Compound & System & Method & Remark & Result \\
\hline
2-atom Co cluster on the bare IrO2(110) surface & most stable configuration found, no reaction with the surface & r²SCAN+rVV10 & this method missed its lab check; the thin slab distorts; the reference is hcp Co, though this method puts fcc lower & per-atom energy with the bulk metal as zero 0.56 eV \\
gaseous ZnEt(SMe) & name: ethyl(methanethiolato)zinc & binary-encounter-Bethe (BEB) theory on G0W0 levels//ωB97X-D3(BJ) & not checked against measurements & total electron-impact ionization cross section Q_ion(10 eV) 0.363 Å²; total electron-impact ionization cross section Q_ion(12 eV) 1.26 Å²; total electron-impact ionization cross section Q_ion(15 eV) 3.15 Å²; total electron-impact ionization cross section Q_ion(20 eV) 6.81 Å²; total electron-impact ionization cross section Q_ion(30 eV) 11.9 Å²; total electron-impact ionization cross section Q_ion(50 eV) 15.8 Å² \\